Computed values

compound	space group	method	Ti 3d PDOS at EF (states/eV/Ti atom)	Au 5d PDOS at EF (states/eV/Au atom)	Si 3p PDOS at EF (states/eV/Si atom)
Ti2AuSi2	P4/mbm, #127	DFT (r2SCAN)	1.06	0.083	0.073